| Crystal | Space group | System | Method | Debye temperature (elastic) [K] |
|---|---|---|---|---|
| Bi2Ca4BaO2 | Pmm2, no. 25 | - | PBEsol | 234.4 |
| Al6N5Sb | R3 | - | PBEsol | 616.0 |
| Al3In2N4Sb | Imm2, no. 44 | - | r2SCAN | 454.2 |
| NbCo2B4 | Immm | on the lattice of CrCo2B4 | r2SCAN | 990.1 |